First-principles data

| Formula | Symmetry | System | Functional | Formation energy [eV] |
|---|---|---|---|---|
| Hg1 Mg2 Te4 Zn1 | Pm | V_Mg⁰ center (site 1 of 2), 32-atom supercell, elemental reference states | PET-MAD-S 1.6 (machine-learned potential) | 3.47 |